Relaxed structures from a DFT study of these cases:
- a Ga vacancy with added 2 H near the interface of Al2SiO5 on GaN(0001)
- a Ga vacancy near the interface of Al2SiO5 on GaN(0001)

They can include metastable forms and reference structures, such as a clean host or a free molecule. Learned potentials proposed many of the starting structures, and made any amorphous part.

A periodic cell (Al30Ga74H6N75O76Si15, charge -1), relaxed in r2SCAN:
276
Lattice="11.4785 0 0 -0.4415 11.47 0 0.5053 -0.5656 23.5528" pbc="T T T"
N 3.591 0.928 0.025
N 7.24 8.611 0.035
N 0.997 10.139 0.034
N 0.472 1.666 0.057
N 2.698 3.966 0.08
N 8.079 5.556 0.068
N 10.284 7.849 0.056
N 9.385 10.876 0.073
Ga 8.461 0.728 0.505
Ga 5.387 1.5 0.502
Ga 3.643 7.536 0.545
Ga 7.574 3.738 0.553
Ga 4.511 4.52 0.584
Ga 1.419 5.296 0.633
Ga 9.878 6.008 0.614
Ga 6.7 6.829 0.624
Ga 5.851 9.836 0.564
Ga 2.82 10.56 0.594
Ga 2.248 2.196 0.693
Ga 10.69 3.005 0.654
Ga 0.586 8.334 0.656
Ga 8.939 9.084 0.723
Ga -0.328 11.382 0.721
N 8.475 0.692 2.479
N 5.4 1.451 2.475
N 7.601 3.744 2.509
N 4.514 4.503 2.542
N 3.62 7.565 2.53
N 5.852 9.888 2.519
N 2.297 2.197 2.611
N 10.694 2.983 2.593
N 1.429 5.297 2.575
N 9.83 6.042 2.564
N 6.727 6.814 2.569
N 0.563 8.337 2.584
N 8.952 9.103 2.632
N 2.76 10.625 2.55
N -0.341 11.382 2.634
Ga 6.718 0.193 3.176
Ga 3.65 0.932 3.204
Ga 8.911 2.474 3.182
Ga 5.835 3.237 3.176
Ga 2.759 4.004 3.206
Ga 11.145 4.772 3.223
Ga 8.047 5.531 3.19
Ga 4.956 6.288 3.184
Ga 1.885 7.063 3.229
Ga 10.275 7.818 3.239
Ga 7.159 8.595 3.211
Ga 4.086 9.348 3.173
Ga 1.008 10.118 3.241
Ga 9.354 10.899 3.232
Ga 0.535 1.705 3.258
N 6.724 0.191 5.131
N 8.929 2.467 5.132
N 5.838 3.241 5.118
N 2.746 3.997 5.147
N 8.051 5.526 5.129
N 4.953 6.297 5.123
N 7.16 8.606 5.143
N 4.078 9.365 5.129
N 3.638 0.939 5.158
N 0.545 1.698 5.198
N 11.147 4.763 5.162
N 1.866 7.065 5.168
N 10.27 7.831 5.181
N 0.995 10.123 5.186
N 9.371 10.894 5.171
Ga 3.651 7.571 5.748
Ga 11.579 -0.087 5.835
Ga 8.488 0.695 5.797
Ga 5.4 1.475 5.793
Ga 2.321 2.225 5.825
Ga 10.691 2.981 5.792
Ga 7.596 3.748 5.774
Ga 4.517 4.53 5.844
Ga 1.44 5.27 5.8
Ga 9.809 6.035 5.792
Ga 6.708 6.806 5.828
Ga 0.558 8.341 5.832
Ga 8.92 9.099 5.807
Ga 5.841 9.87 5.791
Ga 2.765 10.626 5.822
N 8.509 0.691 7.747
N 5.4 1.457 7.736
N 10.701 2.971 7.742
N 7.606 3.736 7.724
N 4.48 4.472 7.723
N 1.442 5.265 7.747
N 9.851 6.027 7.73
N 6.784 6.84 7.699
N 3.604 7.617 7.693
N 5.844 9.874 7.744
N 11.579 -0.099 7.799
N 2.294 2.19 7.79
N 0.584 8.35 7.786
N 8.957 9.116 7.755
N 2.761 10.611 7.788
H 4.332 6.929 7.918
Ga 6.727 0.199 8.342
Ga 5.795 3.305 8.347
Ga 8.012 5.566 8.29
Ga 7.163 8.545 8.348
Ga 3.653 0.931 8.399
Ga 0.528 1.693 8.394
Ga 8.931 2.486 8.369
Ga 2.801 4.012 8.382
Ga 11.16 4.755 8.356
Ga 1.893 7.034 8.392
Ga 10.273 7.818 8.354
Ga 4.102 9.34 8.426
Ga 9.36 10.871 8.424
Ga 1.002 10.133 8.468
H 4.902 6.122 9.488
N 8.082 5.54 10.237
N 6.721 0.217 10.274
N 8.952 2.488 10.338
N 5.82 3.254 10.318
N 11.177 4.748 10.317
N 1.907 7.048 10.331
N 10.313 7.807 10.299
N 7.158 8.569 10.311
N 3.644 0.908 10.381
N 0.503 1.684 10.367
N 2.742 3.991 10.376
N 4.081 9.29 10.383
N 9.317 10.857 10.411
N 4.936 6.234 10.507
N 0.986 10.163 10.492
Ga 7.598 3.792 10.841
Ga 9.835 6.032 10.842
Ga 5.411 1.458 10.926
Ga 2.289 2.193 10.881
Ga 6.747 6.778 10.876
Ga 0.582 8.315 10.94
Ga 5.861 9.875 10.896
Ga 11.492 -0.072 11.049
Ga 8.446 0.713 10.957
Ga 10.701 3.001 10.973
Ga 1.443 5.288 10.959
Ga 8.921 9.015 11.005
Ga 4.495 4.449 11.073
Ga 3.626 7.537 11.143
Ga 2.824 10.589 11.107
H 9.06 8.668 12.491
O 5.992 10.333 12.616
O 7.571 3.831 12.699
O 9.799 5.676 12.703
O 6.85 6.416 12.68
O 8.344 1.084 12.835
O 5.45 1.811 12.8
O 2.235 2.077 12.753
O 0.943 8.177 12.76
O 11.088 0.366 12.913
O 11.102 3.154 12.892
O 4.151 4.147 12.943
O 1.198 5.45 12.872
O 3.565 7.106 12.927
O 3.297 10.431 12.884
Al 7.106 2.263 13.402
Al 0.616 1.774 13.513
Al 11.146 4.832 13.481
Al 8.193 5.428 13.493
Al 3.865 2.233 13.608
Al 2.153 6.653 13.806
Al 9.502 0.184 13.882
O 8.135 10.094 14.013
Si 6.447 10.077 14.1
Si 0.548 8.819 14.188
Al 6.357 7.042 14.282
O 1.33 10.205 14.448
Si 2.87 10.79 14.378
Si 4.279 4.756 14.468
O 10.495 8.887 14.506
O 8.132 7.035 14.627
O 5.949 8.648 14.645
O 3.462 0.888 14.656
Al 8.83 8.636 14.849
O 8.736 4.481 14.882
O 5.559 5.6 14.854
O 7.096 2.402 15.076
O 2.95 5.508 15.118
O 1.154 7.54 15.092
O 6.471 -0.28 15.163
O 0.784 1.726 15.191
O 4.089 3.243 15.155
O 11.188 5.244 15.264
O 9.722 0.75 15.468
O 3.549 10.27 15.846
Si 9.755 4.755 16.023
Al 0.09 6.753 16.438
O 8.622 9.241 16.422
Al 5.606 -0.374 16.65
Al 1.056 0.817 16.57
Si 6.662 2.439 16.572
O 5.298 1.519 16.847
Al 3.619 2.399 16.759
O 10.099 3.362 16.843
O 0.752 10.572 16.878
Al 9.485 1.381 17.006
O 1.771 3.511 16.967
Al 2.776 5.046 16.975
O 9.694 6.109 16.959
O 6.595 3.893 17.216
O 2.679 0.974 17.307
O 1.457 6.181 17.426
O 11.151 8.143 17.418
Al 2.651 10.634 17.392
O 7.766 1.608 17.519
Al 11.709 3.24 17.689
O 3.885 6.611 17.695
O 6.708 6.784 17.728
O 3.999 3.884 17.764
Si 8.14 9.707 17.834
O 6.526 10.135 17.76
O 11.305 1.39 17.878
Si 0.382 9.422 17.979
O 9.357 -0.275 18.239
Al 8.428 6.736 18.227
O 2.018 9.057 18.199
O 4.204 10.807 18.217
Si 5.318 6.901 18.521
Al 2.406 7.326 18.453
Al 5.558 4.082 18.598
O 8.436 8.447 18.824
O 11.31 4.108 19.14
Al 5.438 10.067 19.218
O 11.233 10.199 19.212
Al 10.742 0.157 19.253
O 8.819 5.307 19.271
O 4.964 8.308 19.268
Al 7.541 1.727 19.38
O 9.166 2.54 19.419
O 5.382 5.588 19.548
O 6.201 2.816 19.633
Si 9.758 4.084 19.651
O 7.084 0.083 19.963
O 2.063 6.96 20.057
O 10.681 0.903 20.904
O 5.351 10.023 21.08
O 1.743 -0.373 21.293
O 7.674 1.978 21.333
O 1.417 2.567 21.3
O 10.123 3.803 21.277
O 2.328 4.726 21.304
O 9.389 7.309 21.288
O 6.358 7.498 21.336
O 8.042 9.86 21.332
O 4.611 2.616 21.406
O 0.238 8.643 21.445
O 2.931 9.047 21.353
Si 6.244 2.935 21.515
O 6.703 4.478 21.489
Al 5.675 5.875 21.509
O 0.264 6.015 21.459
Si 2.43 6.353 21.498
O 4.058 6.682 21.493
Al 4.609 8.438 21.534
Si 6.755 10.805 21.477
Al 9.439 2.138 21.55
Al 0.46 4.232 21.576
Al 7.932 8.143 21.692
Al 0.833 0.991 21.758
Al 3.051 3.205 21.791
Si 1.521 9.592 21.813
Si 10.872 7.314 21.854
H 4.047 0.364 22.557
H 8.547 5.002 22.6
H 9.894 10.235 22.607
N 7.181 -0.336 23.247
N 9.47 1.934 23.435
N 6.318 2.694 23.409
N 2.316 6.525 23.363
N 11.694 4.169 23.509
N 5.478 5.719 23.519
N 4.631 8.74 23.49

A periodic cell (Al30Ga74H6N75O76Si15, net moment 1 μB), relaxed in r2SCAN:
276
Lattice="11.4785 0 0 -0.4415 11.47 0 0.5053 -0.5656 23.5528" pbc="T T T"
N 3.591 0.922 0.023
N 7.242 8.607 0.034
N 0.998 10.134 0.035
N 0.471 1.662 0.058
N 2.698 3.962 0.082
N 8.079 5.553 0.069
N 10.285 7.845 0.058
N 9.386 10.871 0.074
Ga 8.463 0.723 0.498
Ga 5.388 1.492 0.492
Ga 7.576 3.734 0.544
Ga 3.642 7.533 0.533
Ga 10.69 3.003 0.648
Ga 4.511 4.515 0.576
Ga 1.418 5.294 0.625
Ga 9.88 6.004 0.608
Ga 6.701 6.827 0.616
Ga 5.853 9.832 0.557
Ga 2.821 10.553 0.586
Ga 2.247 2.189 0.684
Ga 0.587 8.331 0.653
Ga 8.94 9.08 0.719
Ga -0.327 11.377 0.717
N 8.477 0.686 2.479
N 5.401 1.441 2.471
N 7.605 3.739 2.508
N 4.514 4.495 2.547
N 3.621 7.56 2.527
N 5.854 9.88 2.519
N 2.761 10.617 2.549
N 2.297 2.187 2.608
N 10.696 2.979 2.593
N 1.429 5.293 2.574
N 9.831 6.038 2.565
N 6.729 6.81 2.57
N 0.566 8.332 2.586
N 8.953 9.098 2.634
N -0.34 11.375 2.634
Ga 5.842 3.223 3.148
Ga 6.722 0.184 3.166
Ga 3.651 0.922 3.193
Ga 0.533 1.698 3.248
Ga 8.916 2.467 3.172
Ga 2.75 3.994 3.181
Ga 11.145 4.768 3.215
Ga 8.049 5.527 3.179
Ga 4.955 6.289 3.159
Ga 1.888 7.059 3.224
Ga 10.278 7.814 3.233
Ga 7.161 8.591 3.203
Ga 4.088 9.341 3.166
Ga 1.01 10.112 3.236
Ga 9.356 10.894 3.225
N 6.729 0.183 5.129
N 8.931 2.464 5.129
N 5.845 3.222 5.106
N 2.741 3.984 5.141
N 8.051 5.522 5.129
N 4.955 6.284 5.119
N 7.161 8.597 5.146
N 4.084 9.354 5.128
N 3.639 0.929 5.154
N 0.545 1.693 5.196
N 11.149 4.761 5.162
N 1.874 7.058 5.168
N 10.274 7.828 5.181
N 0.998 10.117 5.186
N 9.372 10.889 5.17
Ga 4.516 4.499 5.711
Ga 11.58 -0.094 5.829
Ga 8.492 0.69 5.791
Ga 5.402 1.452 5.773
Ga 2.317 2.206 5.806
Ga 10.694 2.978 5.785
Ga 7.606 3.741 5.761
Ga 1.437 5.272 5.791
Ga 9.814 6.035 5.782
Ga 6.711 6.803 5.802
Ga 3.662 7.56 5.765
Ga 0.565 8.336 5.828
Ga 8.924 9.096 5.799
Ga 5.84 9.864 5.786
Ga 2.768 10.613 5.818
N 8.508 0.695 7.743
N 5.392 1.468 7.726
N 10.707 2.978 7.738
N 7.611 3.736 7.718
N 4.496 4.446 7.671
N 1.44 5.276 7.746
N 9.837 6.033 7.725
N 6.752 6.822 7.692
N 3.53 7.689 7.676
N 5.838 9.881 7.743
N 11.58 -0.093 7.796
N 2.317 2.214 7.782
N 0.575 8.355 7.787
N 8.94 9.107 7.752
N 2.758 10.624 7.788
H 4.8 5.396 7.902
Ga 6.73 0.199 8.342
Ga 8.018 5.561 8.302
Ga 3.652 0.931 8.409
Ga 0.532 1.699 8.392
Ga 8.945 2.481 8.371
Ga 5.853 3.242 8.363
Ga 2.744 4.013 8.401
Ga 11.15 4.761 8.36
Ga 1.886 7.043 8.418
Ga 10.265 7.822 8.359
Ga 7.142 8.549 8.351
Ga 4.102 9.345 8.442
Ga 9.357 10.87 8.423
Ga 1 10.138 8.471
H 4.859 6.32 9.513
N 8.075 5.554 10.239
N 6.718 0.235 10.269
N 8.952 2.499 10.336
N 5.815 3.277 10.309
N 11.176 4.76 10.316
N 1.902 7.061 10.348
N 10.306 7.816 10.299
N 7.15 8.581 10.307
N 3.644 0.924 10.383
N 0.508 1.698 10.36
N 2.747 4.013 10.369
N 4.077 9.309 10.393
N 9.315 10.866 10.407
N 4.924 6.281 10.531
N 0.984 10.175 10.49
Ga 5.409 1.469 10.937
Ga 2.289 2.207 10.889
Ga 7.604 3.804 10.853
Ga 9.833 6.043 10.853
Ga 6.749 6.799 10.9
Ga 0.571 8.331 10.949
Ga 5.856 9.892 10.905
Ga 8.446 0.722 10.963
Ga 10.702 3.01 10.98
Ga 1.435 5.306 10.979
Ga 8.915 9.027 11.005
Ga 11.491 -0.06 11.05
Ga 4.496 4.482 11.081
Ga 2.817 10.604 11.117
Ga 3.608 7.576 11.188
H 9.038 8.669 12.487
O 6 10.366 12.615
O 7.569 3.837 12.702
O 9.795 5.68 12.705
O 6.843 6.413 12.689
O 8.351 1.093 12.835
O 5.453 1.829 12.796
O 2.237 2.096 12.752
O 0.926 8.187 12.76
O 11.091 0.377 12.907
O 11.102 3.161 12.889
O 4.153 4.17 12.938
O 1.193 5.454 12.882
O 3.299 10.426 12.884
O 3.551 7.124 12.957
Al 7.112 2.268 13.41
Al 0.617 1.782 13.518
Al 11.138 4.835 13.496
Al 8.193 5.436 13.508
Al 3.866 2.236 13.614
Al 2.147 6.648 13.836
Al 9.507 0.187 13.886
O 8.135 10.1 14.013
Si 6.449 10.09 14.1
Si 0.54 8.828 14.191
Al 6.355 7.048 14.295
O 1.331 10.208 14.447
Si 2.872 10.788 14.381
Si 4.279 4.762 14.474
O 10.486 8.909 14.498
O 3.463 0.886 14.645
O 8.131 7.039 14.629
O 5.944 8.657 14.627
O 8.753 4.478 14.879
O 5.56 5.603 14.861
Al 8.828 8.643 14.857
O 7.098 2.41 15.08
O 2.948 5.508 15.127
O 1.139 7.546 15.095
O 6.472 -0.272 15.166
O 0.791 1.734 15.192
O 4.088 3.246 15.15
O 11.192 5.246 15.273
O 9.728 0.759 15.467
O 3.55 10.272 15.846
Si 9.759 4.756 16.035
Al 0.085 6.758 16.45
O 8.613 9.242 16.427
Al 1.058 0.826 16.574
Si 6.667 2.444 16.577
Al 5.608 -0.37 16.655
O 5.301 1.526 16.848
Al 3.623 2.405 16.767
O 10.102 3.368 16.859
O 0.752 10.579 16.879
Al 9.489 1.375 17.013
O 1.771 3.515 16.983
Al 2.774 5.05 16.99
O 9.692 6.113 16.962
O 6.604 3.899 17.221
O 2.683 0.98 17.303
O 1.455 6.188 17.431
O 11.144 8.153 17.417
Al 2.65 10.639 17.393
O 7.77 1.609 17.522
Al 11.71 3.244 17.709
O 3.884 6.615 17.699
O 6.704 6.79 17.729
O 4.006 3.891 17.763
Si 8.136 9.709 17.84
O 6.523 10.138 17.762
O 11.306 1.393 17.884
Si 0.381 9.429 17.98
O 9.358 -0.272 18.239
Al 8.425 6.74 18.232
O 2.017 9.062 18.199
O 4.202 10.812 18.218
Si 5.316 6.905 18.525
Al 2.407 7.334 18.456
Al 5.564 4.087 18.6
O 8.432 8.45 18.831
O 11.311 4.109 19.163
Al 5.434 10.071 19.221
O 11.235 10.202 19.217
Al 10.743 0.157 19.257
O 8.815 5.309 19.272
O 4.96 8.31 19.278
Al 7.54 1.725 19.382
O 9.164 2.541 19.433
O 6.201 2.816 19.636
O 5.384 5.59 19.551
Si 9.752 4.088 19.661
O 7.087 0.08 19.962
O 2.065 6.962 20.058
O 10.68 0.902 20.908
O 5.352 10.024 21.084
O 1.746 -0.373 21.296
O 7.669 1.971 21.339
O 1.417 2.564 21.301
O 10.114 3.809 21.288
O 2.33 4.722 21.303
O 9.391 7.301 21.29
O 6.359 7.495 21.338
O 8.045 9.858 21.335
O 4.611 2.608 21.411
O 0.237 8.643 21.447
O 2.932 9.046 21.356
Al 9.437 2.138 21.545
Si 6.243 2.93 21.511
O 6.701 4.474 21.495
Al 5.675 5.872 21.504
O 0.275 6.016 21.464
Si 2.426 6.35 21.496
O 4.057 6.677 21.5
Al 4.611 8.435 21.524
Si 6.758 10.803 21.476
Al 0.459 4.228 21.563
Al 7.935 8.14 21.686
Al 0.832 0.988 21.757
Al 3.051 3.201 21.788
Si 1.522 9.59 21.812
Si 10.875 7.312 21.853
H 4.046 0.357 22.555
H 8.55 4.999 22.602
H 9.896 10.229 22.607
N 7.183 -0.342 23.249
N 9.47 1.931 23.434
N 6.318 2.689 23.414
N 2.317 6.52 23.366
N 11.694 4.166 23.507
N 5.479 5.714 23.524
N 4.633 8.736 23.489

A periodic cell (Al30Ga74H6N75O76Si15, charge +1), relaxed in r2SCAN:
276
Lattice="11.4785 0 0 -0.4415 11.47 0 0.5053 -0.5656 23.5528" pbc="T T T"
N 3.589 0.922 0.023
N 7.242 8.608 0.033
N 0.998 10.135 0.037
N 0.469 1.664 0.059
N 2.696 3.962 0.081
N 8.077 5.555 0.072
N 10.287 7.847 0.06
N 9.386 10.873 0.074
Ga 8.461 0.726 0.491
Ga 5.386 1.493 0.487
Ga 7.573 3.734 0.538
Ga 3.639 7.535 0.519
Ga 5.852 9.836 0.546
Ga 10.688 3.005 0.64
Ga 4.508 4.515 0.57
Ga 1.417 5.295 0.617
Ga 9.88 6.005 0.599
Ga 6.699 6.831 0.608
Ga 0.588 8.332 0.649
Ga 2.822 10.552 0.58
Ga 2.245 2.189 0.679
Ga 8.94 9.082 0.711
Ga -0.327 11.378 0.712
N 8.477 0.688 2.478
N 5.4 1.442 2.472
N 7.603 3.74 2.509
N 4.511 4.497 2.548
N 3.619 7.563 2.522
N 5.853 9.883 2.515
N 2.762 10.616 2.549
N 2.296 2.187 2.607
N 10.695 2.979 2.592
N 1.427 5.294 2.574
N 9.83 6.039 2.565
N 6.728 6.812 2.571
N 0.568 8.332 2.588
N 8.955 9.1 2.632
N -0.339 11.376 2.634
Ga 5.84 3.223 3.143
Ga 4.951 6.29 3.149
Ga 6.721 0.187 3.159
Ga 3.65 0.922 3.188
Ga 0.533 1.699 3.243
Ga 8.915 2.467 3.166
Ga 2.747 3.992 3.175
Ga 11.145 4.767 3.208
Ga 8.048 5.526 3.165
Ga 1.891 7.058 3.221
Ga 10.28 7.815 3.225
Ga 7.161 8.598 3.187
Ga 4.09 9.341 3.162
Ga 1.012 10.113 3.232
Ga 9.356 10.898 3.218
N 6.727 0.189 5.127
N 8.928 2.467 5.127
N 5.841 3.227 5.106
N 2.736 3.986 5.139
N 8.051 5.522 5.126
N 4.95 6.292 5.116
N 7.163 8.604 5.137
N 4.083 9.356 5.126
N 3.636 0.931 5.153
N 0.542 1.695 5.194
N 11.146 4.761 5.16
N 1.875 7.058 5.169
N 10.276 7.828 5.179
N 0.998 10.119 5.185
N 9.372 10.892 5.167
Ga 4.51 4.502 5.71
Ga 11.58 -0.091 5.826
Ga 8.489 0.693 5.788
Ga 5.397 1.456 5.771
Ga 2.314 2.206 5.806
Ga 10.691 2.978 5.785
Ga 7.601 3.739 5.759
Ga 1.434 5.274 5.792
Ga 9.813 6.039 5.775
Ga 6.709 6.812 5.761
Ga 3.657 7.573 5.8
Ga 0.567 8.34 5.828
Ga 8.927 9.102 5.789
Ga 5.837 9.874 5.778
Ga 2.767 10.615 5.817
N 8.507 0.693 7.74
N 5.389 1.472 7.724
N 10.704 2.977 7.737
N 7.607 3.732 7.716
N 4.487 4.448 7.67
N 1.435 5.276 7.744
N 9.834 6.033 7.719
N 6.831 6.843 7.654
N 3.581 7.643 7.696
N 8.951 9.106 7.745
N 5.838 9.881 7.737
N 11.581 -0.097 7.793
N 2.313 2.209 7.78
N 0.58 8.353 7.786
N 2.76 10.622 7.785
H 4.738 5.409 7.908
Ga 6.727 0.203 8.343
Ga 8.033 5.53 8.317
Ga 3.654 0.927 8.415
Ga 0.531 1.696 8.398
Ga 8.944 2.475 8.378
Ga 5.846 3.244 8.37
Ga 2.738 4.005 8.407
Ga 11.155 4.754 8.37
Ga 1.925 7.041 8.415
Ga 10.274 7.816 8.365
Ga 7.151 8.576 8.356
Ga 4.097 9.31 8.436
Ga 9.359 10.876 8.428
Ga 1.006 10.137 8.477
H 4.817 6.331 9.512
N 8.073 5.551 10.239
N 6.715 0.236 10.266
N 8.949 2.498 10.337
N 5.811 3.279 10.311
N 11.173 4.758 10.316
N 1.901 7.059 10.345
N 10.304 7.813 10.298
N 7.148 8.58 10.299
N 3.642 0.923 10.383
N 0.504 1.697 10.359
N 2.743 4.013 10.368
N 4.074 9.307 10.389
N 9.314 10.866 10.404
N 4.92 6.282 10.526
N 0.983 10.175 10.486
Ga 5.407 1.47 10.943
Ga 2.285 2.206 10.894
Ga 7.6 3.8 10.864
Ga 9.833 6.042 10.864
Ga 6.744 6.799 10.904
Ga 5.848 9.895 10.902
Ga 8.443 0.72 10.97
Ga 10.7 3.008 10.989
Ga 1.432 5.308 10.987
Ga 0.572 8.33 10.951
Ga 8.913 9.031 11.004
Ga 11.49 -0.06 11.057
Ga 4.491 4.483 11.089
Ga 2.816 10.603 11.122
Ga 3.602 7.58 11.198
H 9.035 8.667 12.484
O 6.016 10.362 12.609
O 7.567 3.834 12.707
O 9.792 5.677 12.706
O 6.841 6.411 12.686
O 8.352 1.088 12.836
O 5.454 1.825 12.797
O 2.235 2.094 12.752
O 0.92 8.187 12.752
O 11.091 0.374 12.906
O 11.101 3.158 12.888
O 4.151 4.165 12.939
O 1.188 5.45 12.885
O 3.307 10.412 12.882
O 3.548 7.116 12.959
Al 7.114 2.261 13.417
Al 0.617 1.78 13.525
Al 11.133 4.831 13.507
Al 8.192 5.432 13.519
Al 3.864 2.229 13.618
Al 2.151 6.633 13.848
Al 9.508 0.18 13.892
O 8.138 10.09 14.014
Si 6.451 10.084 14.1
Si 0.539 8.821 14.188
Al 6.35 7.044 14.297
O 1.331 10.201 14.441
Si 2.872 10.777 14.38
Si 4.282 4.752 14.48
O 10.483 8.896 14.492
O 3.46 0.875 14.637
O 8.126 7.033 14.628
O 5.938 8.654 14.621
O 8.771 4.47 14.877
O 5.566 5.593 14.857
Al 8.829 8.633 14.867
O 7.108 2.408 15.085
O 2.953 5.5 15.131
O 1.141 7.54 15.091
O 6.473 -0.273 15.16
O 0.792 1.74 15.197
O 4.09 3.236 15.152
O 11.198 5.245 15.28
O 9.732 0.757 15.468
O 3.553 10.267 15.844
Si 9.765 4.754 16.043
O 8.612 9.234 16.433
Al 0.085 6.76 16.452
Al 1.063 0.836 16.581
Si 6.675 2.444 16.581
Al 5.611 -0.372 16.653
O 5.31 1.525 16.85
Al 3.634 2.405 16.777
O 10.106 3.373 16.877
O 0.753 10.587 16.877
Al 9.495 1.369 17.016
O 1.77 3.516 17.001
Al 2.774 5.049 16.999
O 9.691 6.117 16.962
O 6.613 3.901 17.221
O 2.691 0.982 17.304
O 1.455 6.19 17.433
O 11.145 8.159 17.411
Al 2.652 10.64 17.391
O 7.779 1.613 17.527
Al 11.712 3.247 17.732
O 3.885 6.618 17.701
O 6.702 6.796 17.729
O 4.014 3.895 17.763
Si 8.136 9.709 17.845
O 6.524 10.138 17.761
O 11.307 1.396 17.892
Si 0.383 9.434 17.975
O 9.362 -0.274 18.239
Al 8.423 6.745 18.232
O 2.018 9.065 18.195
O 4.204 10.813 18.215
Si 5.316 6.91 18.526
Al 2.406 7.339 18.453
Al 5.572 4.093 18.598
O 8.429 8.452 18.841
O 11.314 4.11 19.192
Al 5.435 10.076 19.22
O 11.24 10.2 19.218
Al 10.746 0.153 19.26
O 8.812 5.315 19.274
O 4.958 8.312 19.289
Al 7.539 1.725 19.382
O 9.16 2.546 19.454
O 6.203 2.821 19.639
O 5.387 5.594 19.553
Si 9.746 4.096 19.673
O 7.089 0.079 19.958
O 2.066 6.968 20.055
O 10.678 0.902 20.91
O 5.352 10.029 21.085
O 1.748 -0.37 21.301
O 7.66 1.963 21.347
O 1.414 2.564 21.3
O 10.103 3.82 21.302
O 2.33 4.723 21.3
O 9.392 7.298 21.294
O 6.359 7.495 21.34
O 8.047 9.863 21.341
O 4.61 2.604 21.414
O 0.235 8.648 21.45
O 2.933 9.047 21.358
Al 9.431 2.141 21.536
Si 6.239 2.929 21.506
Al 0.457 4.229 21.545
O 6.698 4.473 21.502
Al 5.673 5.873 21.491
O 0.286 6.022 21.469
Si 2.421 6.35 21.491
O 4.054 6.677 21.504
Al 4.612 8.435 21.509
Si 6.759 10.808 21.473
Al 7.936 8.142 21.677
Al 0.83 0.989 21.754
Al 3.049 3.2 21.783
Si 1.523 9.592 21.809
Si 10.877 7.315 21.852
H 4.045 0.357 22.555
H 8.548 5.001 22.604
H 9.895 10.232 22.607
N 7.182 -0.341 23.251
N 9.468 1.933 23.433
N 6.315 2.691 23.418
N 2.316 6.52 23.368
N 11.693 4.168 23.504
N 5.478 5.715 23.526
N 4.634 8.737 23.486
